First-principles data

crystal; functional; remark; periphery-diffusion hopping rate per path along the foot of the step at 25 °C [s⁻¹]; periphery-diffusion hopping rate per path along the foot of the step at 100 °C [s⁻¹]; periphery-diffusion hopping rate per path along the foot of the step at 250 °C [s⁻¹]; periphery-diffusion hopping rate per path along the foot of the step at 400 °C [s⁻¹]
one adsorbed zinc atom at a step with a triangular microfacet (B type) on the (0001) surface of hafnium; transition-state theory on RPBE with PBEsol's prefactor; "the same calculation in r2SCAN+rVV10 missed its lab check on barriers; the program warned about an electronic state"; 260000; 6.2e+06; 2.3e+08; 1.7e+09
Pd/Pd(111), single adatom at a B-type step; transition-state theory on RPBE with PBEsol's prefactor; "the same calculation in r2SCAN+rVV10 missed its lab check on barriers; the slab's magnetism may be an artefact"; 430000; 9.5e+06; 3.2e+08; 2.3e+09
one adsorbed tin atom at a step with a triangular microfacet (B type) on the (111) surface of rhodium; transition-state theory on RPBE with PBEsol's prefactor; the same calculation in r2SCAN+rVV10 missed its lab check on barriers; 700000; 1.3e+07; 3.9e+08; 2.5e+09
one adsorbed Mg atom at an A-type step (square, {100}-like step face) on Mg(0001); transition-state theory on RPBE with r2SCAN+rVV10's prefactor; the same calculation in r2SCAN+rVV10 missed its lab check on barriers; 7.1e+08; 4e+09; 2.8e+10; 8.3e+10
isolated Sb adatom at the A-type step (square microfacet) of Ag(111); transition-state theory on r2SCAN+rVV10; this method missed its lab check on barriers; 460000; 1e+07; 3.6e+08; 2.6e+09
isolated Ag adatom at the A-type step (square microfacet) of Pt(111); transition-state theory on PBEsol; the same calculation in r2SCAN+rVV10 missed its lab check on barriers; 370000; 9.3e+06; 3.7e+08; 2.8e+09
single Co adatom at a close-packed step of fcc Co(100); transition-state theory on RPBE; the same calculation in r2SCAN+rVV10 missed its lab check on barriers; 5.7e+06; 8.5e+07; 1.9e+09; 1e+10
one adsorbed rhodium atom at a step with a triangular microfacet (B type) on the (111) surface of gold; transition-state theory on r2SCAN+rVV10; "this method missed its lab check on barriers; the adatom is metastable, as it's lower once it enters or rearranges the surface; functionals disagree on its spin"; 12000; 570000; 4.5e+07; 5.1e+08